First-principles data

With r2SCAN meta-GGA, we obtain for cubic Cu3AsSe4 (space group P-43m, #215) an electronic density of states near the Fermi level (within about 0.2 eV) of 0.371 states/eV per atom.

With WC, we obtain for cubic Sc3GeN (space group Pm-3m, #221) (at 12 GPa) an electronic density of states near the Fermi level (within about 0.2 eV) of 0.528 states/eV per atom.

Calculations on orthorhombic ZnAg2Pt6 (space group Fmmm, #69) (+1.2% biaxial strain in the (001) plane) with DFT (PBEsol) yield an electronic density of states near the Fermi level (within about 0.2 eV) of 0.956 states/eV per atom, a total energy per atom referenced to zero strain of 3.002 meV/atom and an average of the two in-plane principal stresses (tension taken as positive) of 2.542 GPa.

Calculations on rhombohedral SnCN2 (space group R-3m, #166) (on the lattice of ZnCN2) with HSE06 hybrid DFT yield an electronic density of states near the Fermi level (within about 0.2 eV) of 0.128 states/eV per atom.

With MGGAC, we obtain for orthorhombic Co6RhRu (space group Pmm2, #25) an electronic density of states near the Fermi level (within about 0.2 eV) of 0.928 states/eV per atom, a spin polarization P close to the Fermi level of -39.10 % and a highest spin moment of any atom of 1.958 μ_B.

Calculations on trigonal Bi4In2CuAu (space group P3m1, #156) with DFT (PBEsol) yield an electronic density of states near the Fermi level (within about 0.2 eV) of 0.488 states/eV per atom.

Calculations on monoclinic niobium ditelluride (space group C2/m, #12) with rSCAN yield an electronic density of states near the Fermi level (within about 0.2 eV) of 0.414 states/eV per atom.

With vdW-DF-cx, we obtain for rhombohedral GaAg2PtSc4 (space group R-3m, #166) an electronic density of states near the Fermi level (within about 0.2 eV) of 0.797 states/eV per atom.